Calculated properties

Au2I3Cl (space group P-1) was studied in r2SCAN+rVV10, where its net magnetic moment equals 0.00 μB/atom. Within r²SCAN, intermetallic Li3CaGa2 (space group C2/m) is found to have a shear modulus of 21 GPa and a Young's modulus of 53 GPa.